DFT results

An O atom (bonded to 1 In, 1 Ga and 1 Zn; 3.41 Å from the defect) at interstitial H (charge -1; as H on metal; nearest metals In at 1.9 Å, Ga at 2.0 Å, Zn at 2.6 Å, Ga at 3.1 Å and Zn at 3.4 Å) in a-InGaZnO4 was studied in HSE06 on r2SCAN geometries (remark: such values missed their lab check; a learned potential made the glass; usually not the lowest form at this charge; the sign means little, as η is near 1), where its ¹⁷O QCC (C_Q) equals 3.80 MHz.